compound & space group & theory & V/N [Å^3/atom] \\
\hline
hexagonal dihafnium selenide & No. 194 & r2SCAN & 20.9 \\
trigonal Hf3 K1 Te6 & No. 164 & r2SCAN & 31.8 \\
triclinic Ca5 Mo2 N7 & No. 2 & r2SCAN & 15.7 \\
monoclinic manganese bismuth selenide & No. 12 & r2SCAN+rVV10 & 26.4 \\
tetragonal Hf3 Sb1 & No. 82 & r2SCAN & 22.2 \\
trigonal Re1 Ta2 & No. 164 & r2SCAN & 16.7 \\
Bi2MnPdO6 & C2/c & r2SCAN+U & 12.5 \\
tetragonal Ga2 Si1 Te1 & No. 122 & r2SCAN & 25.8 \\